DFT results

[r2SCAN+rVV10] fcc nickel(111)/trigonal magnesium bromide (0001): shortest interatomic distance across the interface = 2.87 angstrom, interfacial dipole = 1.29 eV
[r2SCAN+rVV10] orthorhombic zirconium monosilicide (001)/hexagonal aluminum nitride (11-20), fit 2: shortest interatomic distance across the interface = 1.87 angstrom, interfacial dipole = -0.0277 eV
[r2SCAN+rVV10] marcasite-type nickel diantimonide (010)/rhombohedral boron(01-12): shortest interatomic distance across the interface = 2.08 angstrom, interfacial dipole = -0.283 eV
[r2SCAN+rVV10] monoclinic zirconium tritelluride (001)/trigonal SrMg2Sb2(0001): shortest interatomic distance across the interface = 2.91 angstrom, interfacial dipole = 0.806 eV